DFT results

GGA-PBEsol run on C [Fd-3m], Nb on C's site, charge -1, 2 unpaired electrons (remark: from a small supercell, whose images affect the defect strongly) finished: isotropic on-site force constant of Nb = 37.9 eV/Å²
transition-state theory on r2SCAN+rVV10 run on amorphous HfO2 with 6.7 OH per nm², trimethylgallium adsorbed, 1.19 nm² cell, gas at 10 Pa (remark: not checked against measurements; one patch of a glass that a learned potential made) finished: lg θeq for molecular adsorption at 250 °C, with no reactions considered = -3.5
HSE06 on r2SCAN geometries run on amorphous InGaZnO4 (cooled at 270 K/ps), Zn atom (neighbours O at 1.92, 1.97 and 1.98 Å; nearest metal Zn at 2.82 Å; 2.09 Å from the defect) at an O vacancy (charge +1; the missing O was bonded to 1 In, 1 Ga and 2 Zn; nearest metals Ga at 1.6 Å, Zn at 2.1 Å, In at 2.3 Å, Zn at 2.7 Å and Ga at 3.4 Å) (remark: a learned potential made the glass; the structure isn't a minimum in HSE06; this form is never the stable one in HSE06) finished: Ns↑ − Ns↓ in the atom's PAW sphere = 0.025 electrons, p component of the local spin magnetization in the PAW sphere = 0.036 electrons, d-orbital spin population in the atom's PAW sphere = 0.008 electrons
optB88-vdW//rev-vdW-DF2 run on Al(C2H5)F_ads → Al(C2H5)_ads + F_ads on aluminum-terminated RuAl(100) (remark: the same calculation in rev-vdW-DF2 missed its lab check) finished: reaction barrier measured from the adsorbed reactant = 0.81 eV
r²SCAN run on HfSiO4 [I41/amd], N on O's site next to interstitial H, charge 0, C1 symmetry, local vibrational mode: the 3rd highest of 3, a bend or wag of H across its bond to N, in a phonon gap (remark: its lab check passed, but had no case like this) finished: Δω_harm (¹⁴N → ¹⁵N at the defect N) = -2.7 cm-1
scalar-relativistic r2SCAN run on single gas-phase pair of neutral Mg and Cl atoms, lowest-energy state found, μ > 0 for Cl(δ+) polarity finished: μ(R = 0.9 Å) = 1.18 D, μ(R = 1 Å) = 1.14 D, μ(R = 1.1 Å) = 0.75 D, μ(R = 1.2 Å) = 0.23 D, μ(R = 1.3 Å) = -0.15 D, μ(R = 1.4 Å) = -0.40 D
HSE run on Si dangling bond (backed by three Si) with added OH near the interface of nitrided SiO2 on Si(001), 1.4 Å from interface 1 on the Si side (remark: one site in one model; the site was built around H, so may be tight; a lower structure may be missing; not checked against measurements) finished: BE relative to a free OH radical (positive = bound), charge state 0 initial and final = 4.65 eV, binding energy (positive if bound) relative to a free OH radical (Fermi level at the VBM of Si) = 4.65 eV, binding energy (positive if bound) relative to a free OH radical (Fermi level at mid-gap of Si) = 4.65 eV, binding energy (positive if bound) relative to a free OH radical (Fermi level at the CBM of Si) = 4.34 eV
GGA-PBEsol run on wurtzite AlN [P63mc], interstitial Au, in the lowest form on its migration path (remark: not checked against measurements) finished: ΔV_rel (q = +1, EF = EV) = 19.9 Å3, ΔV_rel (q = +1, EF = EC) = 26.5 Å3
scalar-relativistic LDA run on single gas-phase pair of neutral P and Br atoms, lowest-energy electronic solution found, head-on encounter, energy as ECM (remark: not checked against measurements) finished: distance of closest approach r0 at E = 1000 eV = 0.510 Å, distance of closest approach r0 at E = 3000 eV = 0.3352 Å
a mean-field microkinetic model on RPBE//rev-vdW-DF2 (worse than guessing on published processes) run on AB-type thermal ALD process for CoSi2 on Si-terminated CoSi2(111) (A = Co(tmeda)Cl2, B = Si2H6), doses: 10 Pa for 2 s then 100 Pa for 10 s, with 5 s purges, tmeda: tetramethylethylenediamine (remark: this model missed its lab check; growth from the precursor alone may be false; the precursor already loosens a ligand as it lands; the model has no sink for the precursor's carbon, so any that stays limits growth; some by-products' volatility is assumed; saturation is unsure, as dense layers rebuild the surface; no growth of CoSi2; that may be false, as this functional puts deposition too far uphill) finished: net GPC (Co, 100 °C) = 0.00 atoms/nm², net GPC (Si, 100 °C) = 0.00 atoms/nm², net GPC (Co, 200 °C) = 0.00 atoms/nm², net GPC (Si, 200 °C) = 0.00 atoms/nm², net GPC (Co, 300 °C) = 0.00 atoms/nm², net GPC (Si, 300 °C) = 0.00 atoms/nm²
transition-state theory on RPBE//r2SCAN+rVV10 run on otherwise bare Si(001)-(2×1) with one C atom immediately beneath the site, reaction PH2* → PH* + H* (decomposition of an adsorbed fragment; the group's H moves to a surface Si atom that is three or more bonds from its site, and its P atom bonds to a surface Si atom that is two bonds from its site) at the two atoms of one dimer (Si-PH2 and Si-H), 2.36 nm² simulation cell (remark: r2SCAN+rVV10 missed its lab check on barriers) finished: common logarithm of the rate constant in s⁻¹ for going from an intermediate over the barrier at 400 °C = 7.8, common logarithm of the rate constant in s⁻¹ for going from an intermediate over the barrier at 600 °C = 9.0, common logarithm of the rate constant in s⁻¹ for going from an intermediate over the barrier at 800 °C = 9.7, common logarithm of the rate constant in s⁻¹ for going from an intermediate over the barrier at 1000 °C = 10.3
r²SCAN run on amorphous In-Ga-Zn oxide (In:Ga:Zn = 3:1:1), O atom (neighbours Zn at 2.10 Å (which has 4 O), In at 2.11 Å (6 O), In at 2.11 Å (5 O); 2.42 Å from the defect) at interstitial H (charge 0; as H on metal; nearest metals Zn at 1.7 Å, Zn at 2.0 Å, In at 2.9 Å, In at 3.0 Å and In at 3.2 Å) (remark: a learned potential made the glass; the structure isn't a minimum in HSE06; this form is never the stable one in HSE06) finished: ¹⁷O Fermi contact term = -36.3 MHz, ¹⁷O hyperfine tensor eigenvalue closest to zero = -11.4 MHz, intermediate-magnitude principal component of the oxygen-17 hyperfine interaction = -11.6 MHz, largest-magnitude principal value of the ¹⁷O hyperfine tensor = -85.7 MHz
PBE0-D3(BJ)//ωB97X-D3(BJ) run on reaction ScH(g) → Sc(g) + H(g) (remark: not checked against measurements; a ground state's spin is unsure) finished: ΔE_diss(0 K) = 2.30 eV
r²SCAN run on amorphous In-Zn oxide (In:Zn = 2:1), O atom (bonded to 2 In and 3 Zn; 3.24 Å from the defect) at interstitial H (charge +1; as a hydroxyl; nearest metals Zn at 2.4 Å, Zn at 2.5 Å, In at 2.6 Å, In at 2.7 Å and In at 2.9 Å) (remark: not checked against measurements; a learned potential made the glass; without the cell's charged background, about 0.2 eV higher per unit of positive charge; with the core hole its sign may differ) finished: initial-state O 1s binding energy relative to the average for oxygen in the defect-free film = 0.47 eV, defect-induced initial-state shift in the O 1s binding energy of the same atom = 0.13 eV
r²SCAN run on sapphire (Al2O3), defect pair of Ge replacing Al and an O interstitial, net charge -1 e finished: 2-atom average of the O net atomic charge (Bader) at 1.1 Å from the defect center = -1.52 e, Bader charge of one Al atom 1.9 Å from the defect center = 2.53 e, Bader charge of one Al atom 2.3 Å from the defect center = 2.51 e, Bader charge of one Al atom 2.4 Å from the defect center = 2.52 e, 2-atom average of the O net atomic charge (Bader) at 2.4 Å from the defect center = -1.56 e, Bader charge of one O atom 2.6 Å from the defect center = -1.55 e
rev-vdW-DF2 run on CO2* dissociation to CO* + O* on C/Mo(110) with 5.3 C atoms/nm², periodic surface cell of 1.12 square nanometres (remark: this method missed its lab check on clean surfaces' barriers; the layer has a lower arrangement that the search missed; the surface itself rearranges; any barrier to entering the layer is left out) finished: ETS relative to the gas-phase reactant = -1.64 eV